compound  symmetry  theory  HSE06 Fermi surface complexity factor for electrons  HSE06 electron effective mass along the lightest direction [m₀]  largest principal electron effective mass (HSE06) [m₀]  minimum vertical separation between the two lowest conduction bands near the CBM (HSE06) [eV]  assured HSE06 conduction-band complexity factor  assured HSE06 electron DOS effective mass [m₀]
defect chalcopyrite Ga2ZnS4  -  HSE  1  0.24  0.28  0.78  1  0.24
ScBiO4  P2/c, #13  HSE  1  0.36  0.75  1.63  1  0.44
Si-I  -  HSE  7.7  0.27  0.27  0.16  7.7  1.07
chalcopyrite SnCdP2  I-42d, #122  HSE  0.9  0.09  0.10  0.92  0.9  0.09